DFT results

benzotriazole adsorbed on α-quartz SiO2(0001) with 9.7 geminal silanols per nm², non-dissociative adsorption, θ = 0.70 nm⁻² by rev-vdW-DF2//r2SCAN+rVV10 (remark: the same calculation in r2SCAN+rVV10 missed its lab check) => adsorption energy (negative if bound) -0.74 eV
SiMe3(OH) adsorbed on fluorinated monoclinic HfO2(-111), with 18.3 F per nm², non-dissociative adsorption, θ = 0.76 nm⁻² by ωB97M-V//r2SCAN+rVV10 (remark: not checked against measurements; the surface is metastable, as it has a lower form; a bond of the surface opens) => adsorption energy (negative if bound) -1.55 eV
3-hexyne adsorbed on amorphous Al2O3 with 7.2 OH per nm², non-dissociative adsorption, θ = 0.45 nm⁻² by HSE06-D3//r2SCAN+rVV10 (remark: not checked against measurements; one small patch, and a learned potential made the glass; the surface is metastable, as it has a lower form; a bond of the surface opens) => adsorption energy (negative if bound) -0.87 eV
Hf(MeCp)2Me(OMe) adsorbed on Si(100)-(2×1), with one OH and one H on each dimer, and every OH on the same side of the row, non-dissociative adsorption, θ = 0.42 nm⁻² by HSE06-D3//r2SCAN+rVV10 (remark: not checked against measurements) => adsorption energy (negative if bound) -1.00 eV